Computed values

r²SCAN run on Pb8Se3Te5 in P-4m2, neutral Te vacancy (site 4 of 4), 32-atom cell finished: total magnetization of the cell = 0.000 μ_B, maximum local spin moment = 0.000 μ_B
GGA-PBEsol run on Rb2ZnP2Se6 in P-1, Sb atom occupying a Se lattice site (site 5 of 6), site fraction 1/24 finished: total magnetization of the cell = 1 μ_B, maximum local spin moment = 0.289 μ_B
r²SCAN run on Ba2HfS4 in P21/m, As substituting for S (site 1 of 3), 1 in 16 finished: total magnetization of the cell = 1 μ_B, maximum local spin moment = 0.442 μ_B
mBEEF run on MgZn3O4 in Pmc21, N substituting for O (site 3 of 4), 1 in 16 finished: total magnetization of the cell = 1 μ_B, maximum local spin moment = 0.510 μ_B
optB86b-vdW run on Cd3SSe2 in P3m1, In atom occupying a Cd lattice site (site 3 of 6), site fraction 1/18 (remark: doubtful: the moment doesn't fit the electron count, so bands are partly filled on this k-mesh) finished: total magnetization of the cell = 0.555 μ_B, maximum local spin moment = 0.057 μ_B
EV93 run on Na2ScCrO4 in P2/m, Co substituting for Cr, 1 in 4 (remark: doubtful: the moment doesn't fit the electron count, so bands are partly filled on this k-mesh) finished: total magnetization of the cell = 12.16 μ_B, maximum local spin moment = 2.818 μ_B
GGA-PBEsol run on cesium lithium manganese hydride (Cs2LiMnH6) in P-3, neutral interstitial Mn, 30 atoms/cell finished: total magnetization of the cell = 9 μ_B, maximum local spin moment = 3.497 μ_B
PBE0-1/3 run on In2B5N7 in Cm, Si substituting for B (site 4 of 5), 1 in 15 (remark: doubtful) finished: total magnetization of the cell = 1 μ_B
TM run on TaCo2 in Fd-3m, Cr substituting for Co, 1 in 16 (remark: doubtful) finished: total magnetization of the cell = 4.022 μ_B, maximum local spin moment = 0.422 μ_B
BEEF-vdW run on B3 MgSe, Bi atom occupying a Se lattice site, site fraction 1/27 finished: total magnetization of the cell = 0.999 μ_B, maximum local spin moment = 0.309 μ_B
r²SCAN run on AuAlClBr3, S atom occupying a Br lattice site (site 2 of 3) in a sheet, site fraction 1/18 finished: total magnetization of the cell = 1 μ_B, maximum local spin moment = 0.410 μ_B
GAM run on Ca2RuAg3O6 in C2/m, Cd substituting for Ag (3-fold site), 1 in 9 (remark: not the ground state) finished: total magnetization of the cell = 8 μ_B, maximum local spin moment = 1.984 μ_B
r²SCAN run on ferroelectric LiTaO3, Ru atom occupying a Li lattice site, site fraction 1/8 (remark: doubtful) finished: total magnetization of the cell = 0.408 μ_B, maximum local spin moment = 0.127 μ_B
r²SCAN+rVV10 run on c-Si, Te on a lattice site, site fraction 1/54 (remark: doubtful: the moment doesn't fit the electron count, so bands are partly filled on this k-mesh) finished: total magnetization of the cell = 1.348 μ_B, maximum local spin moment = 0.045 μ_B
r²SCAN run on MoPt4Ni3 intermetallic in C2/m, neutral Pt-on-Ni antisite defect (next to 4 Ni and 8 Pt), 32 atoms/cell (remark: doubtful) finished: total magnetization of the cell = 10.6 μ_B
GGA-PBEsol run on cubic perovskite BaSnO3, Li atom occupying a Sn lattice site, site fraction 1/8 (remark: doubtful: the moment doesn't fit the electron count, so bands are partly filled on this k-mesh) finished: total magnetization of the cell = 2.807 μ_B, maximum local spin moment = 0.255 μ_B
GAM run on CoAsO4 in Pnc2, neutral Co-on-As antisite, 48-atom cell finished: total magnetization of the cell = 2 μ_B, maximum local spin moment = 0.404 μ_B
r²SCAN run on Zr2PtAu3 intermetallic in P4mm, Mo atom occupying a Zr lattice site (next to 6 Au and 4 Pt), site fraction 1/8 (remark: doubtful) finished: total magnetization of the cell = 2.057 μ_B
rev-vdW-DF2 run on lithium hafnium bromide (Li2HfBr6) in P-31m, neutral F in an interstitial position, 27 atoms/cell finished: total magnetization of the cell = 1 μ_B, maximum local spin moment = 0.390 μ_B
MS0 run on ordered Ga0.2Al0.8N in Cm, neutral vacant N site (site 5 of 5), 50 atoms/cell finished: total magnetization of the cell = 1 μ_B, maximum local spin moment = 0.074 μ_B
GGA-PBEsol run on ordered Zn0.25Cd0.75Se in P-43m, vanadium atom occupying a Zn lattice site, site fraction 1/4 finished: total magnetization of the cell = 2.927 μ_B, maximum local spin moment = 2.293 μ_B
vdW-DF-cx run on monoclinic WO3 in P21/c, Pb atom occupying a W lattice site (site 2 of 2), site fraction 1/8 (remark: doubtful: the moment doesn't fit the electron count, so bands are partly filled on this k-mesh) finished: total magnetization of the cell = 1.05 μ_B, maximum local spin moment = 0.102 μ_B
GGA-PBEsol run on silver zinc chloride (Ag2ZnCl4) in I-4, Se atom occupying a Cl lattice site, with 5% selenium finished: total magnetization of the cell = 1 μ_B, maximum local spin moment = 0.296 μ_B
N12 run on indium gallium aluminum phosphide (InGa4Al2P7) in R3m, neutral Ga-on-P antisite defect (site 4 of 7), 42 atoms/cell (remark: doubtful: the moment doesn't fit the electron count, so bands are partly filled on this k-mesh) finished: total magnetization of the cell = 1.745 μ_B, maximum local spin moment = 0.271 μ_B